rocksalt EuTe by r2SCAN+rVV10 → reflectance (450 nm) 26 %, reflectance (550 nm) 21 %, reflectance (633 nm) 20 %, reflectance (650 nm) 20 %